DFT results

The reaction [CO2]H* + RuO4 → [CO2]ORuO2(OH)* at a full inhibitor layer of HCOOH (bound by HCOOH + OH* → CHO2* + H2O; 4.1 per nm²) on a-SiO2 (4.1 OH/nm²) (in-plane cell area 1.45 nm²) was studied in HSE06-D3(BJ)//r²SCAN+rVV10 (remark: not checked against measurements; an unconfirmed saddle; one patch of a glass that a learned potential made; the slab has a lower form), where its energy of the transition state with respect to the separated reactants equals 0.23 eV and its surface reaction barrier starting from the adsorbed state equals 0.93 eV.
Within r²SCAN+rVV10, the reaction MoCl5 → MoCl4* + Cl* at a full inhibitor layer of pyrrole (bound by pyrrole → C4H4N* + ½ H2; 4.7 per nm²), less one molecule per cell, on bare tungsten(110) (in-plane cell area 1.48 nm²) (remark: not checked against measurements; from a constrained structure, not a true saddle) is found to have an energy of the transition state with respect to the separated reactants of -2.47 eV and a shift of the transition-state energy by the inhibitor, inhibited less uninhibited surface, each at its best site of 4.28 eV.
The reaction [C4H12NSi]* + Ru(tmm)(CO)3 → [C4H12NSi]Ru(tmm)(CO)2* + CO (Ru(tmm)(CO)3 = tricarbonyl(trimethylenemethane)ruthenium) at a full inhibitor layer of bis(dimethylamino)dimethylsilane (bound by SiMe2(NMe2)2 + H* → SiC4H12N* + C2H7N; 2.0 per nm²) on β-Si3N4(0001) with 6.0 OH/nm² and 6.0 NH/nm² (in-plane cell area 1.50 nm²) was studied in rev-vdW-DF2//r²SCAN+rVV10 (remark: not checked against measurements; an unconfirmed saddle; the slab has a lower form), where its energy of the transition state with respect to the separated reactants equals 1.52 eV and its surface reaction barrier starting from the adsorbed state equals 1.87 eV.
Within HSE06-D3(BJ)//r²SCAN+rVV10, the reaction [C6H4N3]* + MoCl5 → Cl* + [C6H4N3]MoCl4 at a full inhibitor layer of benzotriazole (bound by benzotriazole + OH* → C6H4N3* + H2O; 3.6 per nm²), less one molecule per cell, on a-Al2O3 (7.2 OH/nm²) (in-plane cell area 1.11 nm²) (remark: not checked against measurements; from a constrained structure, not a true saddle; one patch of a glass that a learned potential made; the slab has a lower form; the true top may be higher) is found to have an energy of the transition state with respect to the separated reactants of -0.07 eV and a surface reaction barrier starting from the adsorbed state of 1.47 eV.